formula, symmetry, system, functional, remark, highest-frequency Γ mode without LO–TO splitting [1/cm]
rhombohedral ordered Mg0.8Zn0.2Se, R3m, pressurized to 1.5 GPa, GGA-PBEsol, without LO-TO splitting, 339
PtRhCu6, P4/mmm, -, GGA-PBEsol, without LO-TO splitting, 252